DFT results

Task: estimate the r2SCAN result for an Ir$_\text{Si}$ center in beta-trisilicon tetranitride (N↑ − N↓ equivalent to 1 μB at q = -2 and 0 μB at q = -3, higher-lying local minimum at q = -2) (remark: the spin is unsure; one vibration describes it poorly; such barriers missed their lab check, and real ones can be far lower).
Answer: classical capture barrier from the configuration-coordinate curves (electron capture at charge -2) 0.10 eV, Marcus capture barrier (electron capture at charge -2) 0.00 eV and Marcus capture barrier (hole capture at charge -3) 1.17 eV

Q: What does HISS give for a vacancy of Ge next to interstitial F in zinc-blende SiGe in F-43m (an ordered alloy, net spin 2 μB at charge -1 and 1 μB at charge -2) (remark: the spin is unsure; the carrier changes its orbital on the way; such barriers missed their lab check, and real ones can be far lower)?
A: The classical capture barrier from the configuration-coordinate curves (electron capture at charge -1) is 0.02 eV, the Marcus capture barrier (electron capture at charge -1) is 0.02 eV and the Marcus capture barrier (hole capture at charge -2) is 1.64 eV.

Q: What does r2SCAN give for N on O's site in monoclinic HfO2 in P21/c (on the O site with 3 Hf neighbours at a mean 2.08 Å, net spin 0 μB at charge +1 and 1 μB at charge 0) (remark: one charge is never the lowest (negative U); a lower electronic state was found; one vibration describes it poorly; the host also self-traps holes; such barriers missed their lab check, and real ones can be far lower)?
A: The classical capture barrier from the configuration-coordinate curves (hole capture at charge 0) is 0.39 eV.

Q: What does DD-r²SCAN give for Ga on Si's site in alpha-quartz SiO2 in P3221 (net spin 2 μB at charge +1 and 1 μB at charge 0, in a metastable form at charge 0) (remark: from an extrapolated curve; such barriers missed their lab check, and real ones can be far lower)?
A: The classical capture barrier from the configuration-coordinate curves (hole capture at charge 0) is 0.03 eV.

Q: What does r2SCAN give for Si on N's site in wurtzite GaN in P63mc (net spin 0 μB at charge +5 and 1 μB at charge +4) (remark: it has rearranged away from the named sites; one charge is never the lowest (negative U); the same atoms are lower as another defect; an unsure charge correction; the carrier changes its orbital on the way; from an extrapolated curve; such barriers missed their lab check, and real ones can be far lower)?
A: The classical capture barrier from the configuration-coordinate curves (electron capture at charge +5) is 0.79 eV.

Task: estimate the HISS result for an Ag$_\text{Ti}$ center in rutile titanium(IV) oxide in P4$_{2}$/mnm (N↑ − N↓ equivalent to 0 μB at q = -1 and 1 μB at q = -2, higher-lying local minimum at q = -2) (remark: the spin is unsure; a lower electronic state was found; depends on the cell's size; the host also self-traps holes; such barriers missed their lab check, and real ones can be far lower).
Answer: classical capture barrier from the configuration-coordinate curves (hole capture at charge -2) 0.05 eV and Marcus capture barrier (hole capture at charge -2) 0.01 eV

Task: estimate the HISS result for a V$_\text{O}$ center in cubic yttrium sesquioxide in Ia$\bar{3}$ (spin-polarized, total moment 0 μB at charge state 0 and 1 μB at charge state -1) (remark: such barriers missed their lab check, and real ones can be far lower).
Answer: classical capture barrier from the configuration-coordinate curves (electron capture at charge 0) 0.07 eV and Marcus capture barrier (electron capture at charge 0) 0.07 eV

Task: estimate the DD-r²SCAN result for interstitial Ir in zinc-blende GaAs in F-43m (net spin 1 μB at charge 0 and 0 μB at charge -1) (remark: the carrier changes its orbital on the way; such barriers missed their lab check, and real ones can be far lower).
Answer: classical capture barrier from the configuration-coordinate curves (electron capture at charge 0) 0.00 eV and Marcus capture barrier (electron capture at charge 0) 0.00 eV

Task: estimate the HSE06 result for a V$_\text{O}$ center in α-aluminum(III) oxide (spin-polarized, total moment 0 μB at charge state +2 and 1 μB at charge state +1) (remark: such barriers missed their lab check, and real ones can be far lower).
Answer: classical capture barrier from the configuration-coordinate curves (electron capture at charge +2) 1.73 eV, Marcus capture barrier (electron capture at charge +2) 1.52 eV, classical capture barrier from the configuration-coordinate curves (hole capture at charge +1) 0.66 eV and Marcus capture barrier (hole capture at charge +1) 0.59 eV

Q: What does r2SCAN give for a Sn$_\text{Si}$ center in sinoite (disilicon dinitride oxide) (spin-polarized, total moment 0 μB at charge state 0 and 1 μB at charge state -1) (remark: one charge is never the lowest (negative U); such barriers missed their lab check, and real ones can be far lower)?
A: The classical capture barrier from the configuration-coordinate curves (electron capture at charge 0) is 0.01 eV, the Marcus capture barrier (electron capture at charge 0) is 0.01 eV, the classical capture barrier from the configuration-coordinate curves (hole capture at charge -1) is 1.99 eV and the Marcus capture barrier (hole capture at charge -1) is 1.16 eV.

Task: estimate the HISS result for interstitial N in wurtzite ZnO in P63mc (net spin 1 μB at charge +2 and 2 μB at charge +1, in a metastable form at charge +2) (remark: one charge is never the lowest (negative U); from an extrapolated curve; such barriers missed their lab check, and real ones can be far lower).
Answer: classical capture barrier from the configuration-coordinate curves (electron capture at charge +2) 0.37 eV, Marcus capture barrier (electron capture at charge +2) 0.45 eV and Marcus capture barrier (hole capture at charge +1) 0.21 eV

Task: estimate the r2SCAN result for an Os$_\text{Ge}$ center in germanium-I (spin-polarized, total moment 0 μB at charge state 0 and 1 μB at charge state -1) (remark: one charge would lose its carrier to a band; depends on the cell's size; such barriers missed their lab check, and real ones can be far lower).
Answer: classical capture barrier from the configuration-coordinate curves (electron capture at charge 0) 0.18 eV and Marcus capture barrier (electron capture at charge 0) 0.22 eV

Task: estimate the HISS result for a nearest-neighbor H$_\text{i}$–V$_\text{Ga}$ pair in monoclinic indium gallium zinc oxide in P2/m (cation-ordered structure, total magnetic moment 1 μB for q = -1 and 0 μB for q = -2) (remark: one charge is never the lowest (negative U); such barriers missed their lab check, and real ones can be far lower).
Answer: classical capture barrier from the configuration-coordinate curves (electron capture at charge -1) 0.11 eV, Marcus capture barrier (electron capture at charge -1) 0.17 eV and Marcus capture barrier (hole capture at charge -2) 0.05 eV

Q: What does HSE06 give for a nearest-neighbor Au$_\text{Si}$–Al$_\text{Si}$ pair in c-elemental silicon (spin-polarized, total moment 2 μB at charge state 0 and 1 μB at charge state -1) (remark: the spin is unsure; from an extrapolated curve; such barriers missed their lab check, and real ones can be far lower)?
A: The classical capture barrier from the configuration-coordinate curves (electron capture at charge 0) is 0.33 eV and the classical capture barrier from the configuration-coordinate curves (hole capture at charge -1) is 0.38 eV.

Task: estimate the r2SCAN result for a Mg$_\text{Ga}$ center in monoclinic gallium sesquioxide (Ga site with 6 O ligands, mean bond length 2.00 Å, net spin moment 1 μB when the charge is 0 and 0 μB when it is -1) (remark: this level is far from its measurements; from an extrapolated curve; such barriers missed their lab check, and real ones can be far lower).
Answer: classical capture barrier from the configuration-coordinate curves (electron capture at charge 0) 1.89 eV

Task: estimate the DD-r²SCAN result for a vacancy of La in hexagonal La2O3 in P-3m1 (net spin 0 μB at charge -1 and 1 μB at charge -2, in a metastable form at charge -2) (remark: a lower electronic state was found; one charge is never the lowest (negative U); the carrier changes its orbital on the way; one vibration describes it poorly; from an extrapolated curve; such barriers missed their lab check, and real ones can be far lower).
Answer: classical capture barrier from the configuration-coordinate curves (electron capture at charge -1) 0.01 eV

Q: What does r2SCAN give for a P$_\text{Si}$ center in hafnon (hafnium(IV) silicate) (spin-polarized, total moment 1 μB at charge state 0 and 0 μB at charge state -1) (remark: one charge is never the lowest (negative U); it has rearranged away from the named sites; one vibration describes it poorly; such barriers missed their lab check, and real ones can be far lower)?
A: The classical capture barrier from the configuration-coordinate curves (electron capture at charge 0) is 0.01 eV, the Marcus capture barrier (electron capture at charge 0) is 0.03 eV, the classical capture barrier from the configuration-coordinate curves (hole capture at charge -1) is 0.54 eV and the Marcus capture barrier (hole capture at charge -1) is 0.24 eV.

Q: What does DD-r²SCAN give for a V$_\text{C}$ center in 4H-carborundum (quasi-cubic C site, spin moment 1 μB in charge state -1 and 0 μB in charge state -2) (remark: one charge is never the lowest (negative U); this level is far from its measurements; such barriers missed their lab check, and real ones can be far lower)?
A: The classical capture barrier from the configuration-coordinate curves (electron capture at charge -1) is 0.01 eV, the Marcus capture barrier (electron capture at charge -1) is 0.00 eV and the Marcus capture barrier (hole capture at charge -2) is 1.76 eV.